Calculations on Al5In3O12 in P1, no. 1 with PBE+D3 (remark: doubtful: it includes the strain energy of another functional's geometry) yield an energy of mixing from In2O3 and Al2O3 in the Pbcn structure of 16.22 meV/atom.

With DFT-PBEsol, we obtain for MgZnAl8Hf2N12 in Cm, no. 8 a mean electron mass of 0.40 m_e.